DFT results

Crystal & Space group & Method & Result \\
\hline
O6 Sc1 Y3 & R-3, no. 148 & r²SCAN + spin-orbit coupling & valence-band spin-splitting energy 0.00 meV; valence-band spin-splitting constant 0.00 eV Å; conduction-band spin splitting 0.00 meV; conduction band spin splitting parameter αc 0.00 eV Å \\
K2PdHgH6 & Fm-3m & DFT-r2SCAN & hydrogen 1s occupation number per atom 1.3; normalized first moment of the occupied H 1s projected density of states about the VBM -3.89 eV \\
Hf1 Si4 Zr3 & Pm, no. 6 & DFT-r2SCAN & avg. Bader charge (Hf) 1.36 e; avg. Bader charge (Zr) 1.34 e; avg. Bader charge (Si) -1.35 e \\
Ca1 Fe3 N3 & P21/m, no. 11 & DFT-r2SCAN & splitting between the top valence band and the next same-spin band 0.01 eV \\
C14H16N2OS & P21, no. 4 & DFT-HSE06 & computed smallest direct gap 3.71 eV; computed fundamental gap including spin–orbit effects 3.70 eV \\
Bi1 Cs1 N1 & C2/m, no. 12 & r²SCAN+rVV10 & unsigned quadrupole coupling constant (QCC) of Bi 873 MHz; highest ν_NQR(Bi) 145 MHz; Vzz at the N nucleus -9.11 ×10²¹ V/m²; EFG asymmetry parameter η at the N site 0.01; unsigned quadrupole coupling constant (QCC) of N 4.50 MHz; highest ν_NQR(N) 3.38 MHz \\
Ge2 Y1 & Cmmm, no. 65 & DFT-r2SCAN & elastic modulus c55 57.8 GPa; elastic modulus c66 24.3 GPa \\
Ge1 La1 Ni1 & I41md, no. 109 & DFT-r2SCAN & σ_abs/V for a small spherical nanoparticle in water at λ = 400–700 nm 21 μm²/μm³; σ_abs/V for a small spherical nanoparticle in water at λ = 700–1350 nm 5.8 μm²/μm³ \\
F4 O2 Re1 Tl2 & C2/m, no. 12 & r²SCAN+rVV10 & heat of formation -2.0 eV per atom \\
Zr10VBi5 & I422 & DFT-r2SCAN & dNN(V–Bi) 2.84 Å; shortest Zr–Zr distance 2.84 Å; dNN(Zr–V) 2.94 Å; dNN(Zr–Bi) 3.00 Å \\
Cr2 Mn1 N1 Sn1 & P4/mmm, no. 123 & DFT-r2SCAN & mean atomic volume 14 Å^3/atom \\
Cs2 F7 Ni2 Tl1 & I4/mmm, no. 139 & r²SCAN+U & convex hull distance ΔE_hull 18 meV/atom; density 6.05 g/cm³; ΔEf with SOC -2.472 eV per atom \\
C15H11Br2MnN3 & C2/c & r²SCAN+rVV10 & mean atomic volume 11 Å^3/atom \\
Ce4 O8 S2 U1 & R-3m, no. 166 & DFT-HSE06 & computed energy gap for one spin direction 2.50 eV \\
C16H16N2O & P-1, no. 2 & r²SCAN+rVV10 shifted to the HSE06 gap & direct-transition absorption onset at α = 1 × 10⁴ cm⁻¹ 3.08 eV; computed absorption onset energy minus bandgap 0.09 eV; direct-transition absorption onset at α = 10 × 10⁴ cm⁻¹ 3.08 eV; direct contribution to the absorption coefficient at 589 nm 0.00 per μm; ideal solar conversion efficiency of a 0.5 micron thick PV cell without phonon-assisted absorption 3.4 % \\
Fe3Ni3B2 & P21 & DFT-r2SCAN & iron 3d occupation number per atom 6.7; centre of gravity of the occupied Fe 3d states with respect to the Fermi energy -2.91 eV; nickel 3d occupation number per atom 8.8; centre of gravity of the occupied Ni 3d states with respect to the Fermi energy -2.42 eV; boron 2p occupation number per atom 2.9; centre of gravity of the occupied B 2p states with respect to the Fermi energy -4.69 eV \\